Simulation summary

PBEsol predicts that a (10-10)-oriented surface of Y$_{3}$NiIn$_{2}$Ga$_{3}$ (P-62m, No. 189) (6.1 Å film) has a surface energy of 1.09 J/m2.